First-principles data

SiO2 (amorphous, surface OH: 4.1 nm⁻²), band of the Si-O stretch of OH bonded to Si (mixed with the motion of the slab's own bonds; one mode per cell) at the reacting site after the step O-H* + O-Hf(NEtMe)3* → (O)2Hf(NEtMe)2* + HNEtMe (earlier: Hf(NEtMe)4 binds at O-H and loses NEtMe as HNEtMe), 1.5 nm² supercell
functional: rev-vdW-DF2
remark: not checked against measurements; one small patch, and a learned potential made the glass; the product may have lower forms; less sure, as it couples to atoms that were held
IR intensity per cell with the field normal to the surface: 8.8 km/mol

gaseous Sb4, name: tetraantimony
functional: binary-encounter-Bethe (BEB) theory on G0W0 levels//ωB97X-D3(BJ)
remark: not checked against measurements
total ionisation cross section σ_ion for 10 eV electrons: 2.65 Å²
total ionisation cross section σ_ion for 12 eV electrons: 6.33 Å²
total ionisation cross section σ_ion for 15 eV electrons: 10.6 Å²
total ionisation cross section σ_ion for 20 eV electrons: 16.1 Å²
total ionisation cross section σ_ion for 30 eV electrons: 21.2 Å²
total ionisation cross section σ_ion for 50 eV electrons: 22.4 Å²